First-principles data

A Se_Si center in Si (charge +1, spin 1/2, about Td symmetry, nucleus: Si with 4 Si at 2.35 to 2.36 Å, 3.71 Å from the atom with the most spin, mean of 12 alike) was studied in PBEsol on HSE06 geometries (remark: the isotropic part lacks core polarization), where its isotropic ²⁹Si hyperfine coupling a equals -8.11 MHz and its axial ²⁹Si hyperfine coupling b (A∥ = a + 2b) equals -0.46 MHz.
The Mg_Si–V_O pair in low quartz (SiO2) (charge +1, spin 1/2, about C1 symmetry, nucleus: Si with 4 O at 1.59 to 1.67 Å, 1.67 Å from the atom with the most spin) was studied in PBEsol on HSE06 geometries (remark: HSE06, which gave the structure, may spread the hole too far; the isotropic part lacks core polarization), where its isotropic ²⁹Si hyperfine coupling a equals 24.6 MHz and its axial ²⁹Si hyperfine coupling b (A∥ = a + 2b) equals -0.57 MHz.
Within PBEsol on HSE06 geometries, P on Si's site next to a vacancy of Si in 4H-SiC [P63mc] (4H polytype, charge 0, spin 3/2, on the hexagonal site of Si and the quasi-cubic site of Si, about Cs symmetry, nucleus: Si with 4 C at 1.83 to 1.91 Å, 1.83 Å from the atom with the most spin) (remark: the isotropic part lacks core polarization) is found to have an isotropic ²⁹Si hyperfine coupling a of 7.52 MHz and an axial ²⁹Si hyperfine coupling b (A∥ = a + 2b) of -0.20 MHz.
Si on N's site next to a vacancy of N in β-Si3N4 [P63/m] (charge -3, spin 1/2, on the N site with 3 Si at a mean 1.74 Å and the N site with 3 Si at a mean 1.74 Å, about C1 symmetry, nucleus: Si with 3 N at 1.75 to 1.80 Å and 1 Si at 2.18 Å, 5.21 Å from the atom with the most spin) was studied in DFT-HSE06 (remark: the isotropic part lacks core polarization), where its isotropic ²⁹Si hyperfine coupling a equals -48.5 MHz and its axial ²⁹Si hyperfine coupling b (A∥ = a + 2b) equals -2.89 MHz.